Calculated properties

According to CCSD(T)//ωB97X-D3(BJ), the dissociative attachment process e + As2H4 → H + AsH2AsH⁻ in the gas phase (parent molecule: diarsane) (remark: not checked against measurements) has a thermochemical threshold at 0 K of 1.48 eV. According to HSE06-D3(BJ)//r2SCAN+rVV10, the reaction Sc* + F* + CH3OH(g) → Sc(OCH3)* + HF(g) at a top Sc atom (originally bonded to 5 F) on 5-fold site on the ScF3(100) surface (1.62 nm² cell) (remark: not checked against measurements) has a ΔE of ligand uptake of 0.41 eV.